Task: estimate the DD-RSH-CAM with spin-orbit coupling result for Cl1 K1 O2 Te2 Th2 in P4/nmm.
Answer: calculated difference between the lowest direct and fundamental band gaps (E_dir − E_g) in DD-RSH-CAM 0.00 eV

Q: What does DFT-PBEsol give for C6 Mo1 Sb2 Ti8 in Cm?
A: The ρ is 5.89 g/cm³, the decomposition energy (negative if stable) is 26 meV/atom and the total density of states (TDOS) at E_F is 0.52 per eV per atom.

Q: What does DFT-r2SCAN give for normal spinel Mg2SnO4?
A: The volume is 11 Å^3/atom.

Task: estimate the DFT-r2SCAN result for a (20-21)-oriented 2H-Si surface.
Answer: γ_surf 1.4 J/m^2
Measurements on Si (Fd-3m) find a surface energy of 1.23 J/m² ({111} implied).